WC gives Ga2AlGe (P4/mmm) a density of electronic states g(E) within roughly 0.2 eV on either side of the Fermi level of 0.386 states/eV per atom.